First-principles data

Ti2MnPt2CuSn2 in P-4m2 | MACE-MPA-0 (machine-learned potential) | V/N: 16.1 Å^3/atom
TaTiCu in P4/nmm | PET-OMat-S (machine-learned potential) | V/N: 15.7 Å^3/atom